Simulation summary

1. amorphous InGaZnO4 (cooled at 3 K/ps), O atom (bonded to 1 In, 1 Ga and 1 Zn; 2.85 Å from the defect) at an O vacancy (charge +2; the missing O was bonded to 1 In, 1 Ga and 2 Zn; nearest metals Ga at 1.9 Å, In at 2.1 Å, Zn at 2.5 Å, Zn at 2.5 Å and In at 3.7 Å): HSE06 on r2SCAN geometries (remark: such values missed their lab check; a learned potential made the glass) quadrupole coupling C_Q of ¹⁷O 5.18 MHz
2. (3-aminopropyl)triethoxysilane adsorbed on amorphous SiO2 with 4.1 OH per nm², molecular adsorbate, areal density 0.69 nm⁻²: r2SCAN+rVV10 (remark: one small patch, and a learned potential made the glass; the surface is metastable, as it has a lower form) net Bader charge on the adsorbate 0.17 e, vacuum level shift on adsorption -0.94 eV